| Crystal | Symmetry | Case | Functional | Result | experiment |
|---|---|---|---|---|---|
| Y5Ru2Ge | I4/mcm | wavelength: 633, thickness: 10 | DFT-PBEsol | yellowness b* 1; chroma C* 2; share of sunlight that a flat surface absorbs 40 %; transmittance of daylight through a film 10 nm thick 22 %; width of the hyperbolic range of photon energy 0.00 eV; contrast of the reflectance between polarisations at 633 nm 7 points | - |
| K₃Cu₃Ta₂S₈ | C2/c | - | DFT-HSE06 | calculated least direct gap 3.32 eV | - |
| YZnCCl | P-3m1 | - | HSE06+D3 | formation energy -1.00 eV/atom | - |
| Ho9Ti6TaO28 | P1 | - | r2SCAN, of the electrons alone, at long wavelengths | refractive index 2.213; birefringence 0.066 | - |
| LuAlF6 | Pn-3 | - | r2SCAN, of the electrons alone, at long wavelengths | refractive index 1.396; birefringence 0.000 | - |
| K3(NO2)2I | Cm | - | the Bethe-Salpeter equation for an X-ray absorption spectrum (on r2SCAN's bands) | cross-section at the first peak of the O K edge by the Bethe-Salpeter equation 2.976 Mb | - |
| KNa₂Nb₃O₉ | P3c1 | - | r2SCAN+rVV10, for one domain at 0 K | size of the longitudinal piezoelectric coefficient d along c 13.7 pC/N | - |
| ScMoO₄ | C2/m | - | r2SCAN+rVV10 | formation energy -2.82 eV/atom | - |
| vacancy-ordered double perovskite Cs₂PdBr₆ | - | - | DFT-r2SCAN | calculated least direct gap 0.91 eV | - |
| tetragonal AgTaO₃ | - | - | DFT-r2SCAN | net magnetic moment 0.00 μB/atom | - |
| BaThO₃ | R-3 | temperature: 300 | Boltzmann equation in PET-OMat, on a structure that the potential relaxed and DFT didn't | share of the lattice thermal conductivity that is tunnelling between modes at 300 K by the Boltzmann equation in a learned potential 6 %; share of the heat-carrying phonons' scattering that is by four-phonon collisions at 300 K by the Boltzmann equation in a learned potential 6 %; free path beyond which half of the heat is carried at 300 K by the Boltzmann equation in a learned potential 42.8 nm | - |
| diaspore (AlO(OH)) | Pnma | - | DFT-r2SCAN | density 3.40 g/cm³; energy above competing phases -22 meV/atom; cohesive energy 5.39 eV/atom | density 3400 kg/m³ (diaspore, α, 298 K) |